Calculations on AgGa2S3Br [Cm] with DFT (r2SCAN) yield a shear modulus (Hill average) of 16.93 GPa, a Young's modulus (Hill average) of 44.16 GPa, a Poisson's ratio (Hill average) of 0.304, a longitudinal speed of sound in a polycrystal of 3.782 km/s and a transverse speed of sound in a polycrystal of 2.006 km/s. With DFT (PBEsol), we obtain for PdAgZnAl [No. 216] a volume of 14.6 Å³ per atom. Calculations on NiAgCu5 [No. 160] (+1% (0001) biaxial strain) with DFT (PBEsol) yield a computed band gap of 0.00 eV. With DFT (r2SCAN), we obtain for FeZrF6 [No. 123] (P4/mmm configuration, 33% heteroatomic pairs) a density of 3.204 g/cm³ and a mean distance to the nearest neighbour of 2.012 Å.